Simulation summary

a fourfold-coordinated vacancy adjacent to two Sc dopants in HfO₂ at Δμ(O) = −2 eV was studied in VASP (PBEsol, Makov-Payne), where its relaxation energy E_rel of the first electron equals 1.02 eV and its vertical trap depth of the first electron equals 2.10 eV.